Calculated properties

HISS gives the (100) face of famatinite-type InGa3N4 (slab thickness = 9.3 Å) an E_vac − E_VBM of 5.05 eV. GGA-PBEsol gives the (11-20) face of SrAuAg (P-6m2, no. 187) (slab thickness = 4.7 Å) a workfunction of 3.81 eV. MS1 gives the (10-10) surface of AgCrTe2 (R-3m) (5.7 Å film) an average DOS within approximately ±0.2 eV of the Fermi level of 0.337 states/eV per atom, a spin polarization P close to the Fermi level of 42.71 % and a maximum spin magnetic moment on a single atom of 3.892 μ_B. r²SCAN gives Te substituting for Sb (site 4 of 6) in In5AlSb6 (P3m1) (1 in 18) a unit-cell parameter a of 4.627 Å, a c-axis lattice parameter of 22.40 Å, a mean distance between the dopant and its 4 nearest neighbours of 2.901 Å and a change in average atomic volume of 1.279 %. PET-OMat-S (machine-learned potential) gives the (010) face of lapieite (CuNiSbS3) (slab thickness = 3.7 Å) a γ_surf of 0.43 J m⁻². DFT-LDA gives Se replacing S (Se_S) in TiCu3S4 (P-43m, no. 215) (substitution level 1/16) (remark: doubtful: it includes the strain energy of another functional's geometry) a ΔE_sub of 0.45 eV. MS0 predicts that C replacing B (C_B) in LaRu2In2B (P4/mmm, no. 123) (substitution level 1/4) has an average DOS within approximately ±0.4 eV of the Fermi level of 0.351 states/eV per atom. vdW-DF-C09 predicts that TiSi3O8 (P3m1, no. 156) (remark: doubtful: it includes the strain energy of another functional's geometry) has a formation energy from the elements of -2.75 eV/atom. r²SCAN predicts that a neutral vacancy on the Hf sublattice (V_Hf) (site 3 of 4) in Hf4Zr4C7N (Cm, no. 8) (48-site supercell, all Δμ = 0 relative to the elemental phases) has a formation energy E_f of 9.96 eV. HSE predicts that Hg replacing Al (Hg_Al) in L12 titanium trialuminide (substitution level 1/24) has an average DOS within approximately ±0.4 eV of the Fermi level of 0.424 states/eV per atom. mBJ predicts that BaSnS3 (C2/m) has a CBM effective mass of 0.50 m₀. SG4 gives the (11-20) face of InAl4N2P3 (R3m, no. 160) (slab thickness = 5.5 Å) an E_vac − E_VBM of 5.12 eV. HSE12s predicts that the (110) face of RbHgBr3 (C2/m, no. 12) (slab thickness = 8.3 Å) has a calculated smallest direct gap of 3.877 eV. GGA-PBEsol predicts that Cd replacing Sb (Cd_Sb) in a sheet of Bi4Sb2SeTe8 (substitution level 1/4) (remark: doubtful) has a workfunction of 5.19 eV. r²SCAN gives Fr2ZnF5 (P4/mmm) a unit-cell parameter a of 6.571 Å and a c-axis lattice parameter of 4.176 Å. PBEsol+SOC gives TiCu2Al (Fm-3m) an average DOS within approximately ±0.4 eV of the Fermi level of 0.451 states/eV per atom.